Calculated properties

At the HSE12s level, a (110)-oriented tetragonal Ca₅Pd₄Ag surface (space group No. 123) (film 5.0 angstroms in thickness) shows an E_vac − E_F of 2.7 eV. According to DFT-LDA, the (100) surface of MnCoZn2 (space group I4/mmm) (3.6 Å film) has an E_vac − E_F of 3.8 eV. According to DFT (PBEsol), a (001)-oriented orthorhombic Y₃AlSe₂ surface (space group No. 71) (film 12.7 angstroms in thickness) has an E_vac − E_F of 2.9 eV. According to hybrid DFT (HSE06), a (11-20)-oriented rhombohedral Y₄CuZn₂Ga surface (space group No. 166) (film 4.9 angstroms in thickness) has an E_vac − E_F of 3.3 eV. At the optB88-vdW level, a (11-20)-oriented rhombohedral Zr₂AlN surface (space group No. 166) (film 8.0 angstroms in thickness) shows an E_vac − E_F of 2.9 eV. According to hybrid DFT (HSE06), a (10-10)-oriented rhombohedral NiAl₆ surface (space group No. 148) (film 10.5 angstroms in thickness) has an E_vac − E_F of 4.1 eV. At the DFT (PBEsol) level, a (10-10)-oriented hexagonal Mn₃Ga surface (space group No. 194) (film 8.8 angstroms in thickness) (remark: not the ground state; doubtful) shows an E_vac − E_F of 4.7 eV. At the DFT (r2SCAN) level, a slab model of the (110) surface of Hf₂ZnIn (about 8 Å thick, with magnesium in place of the outermost indium) shows an E_vac − E_F of 4.0 eV.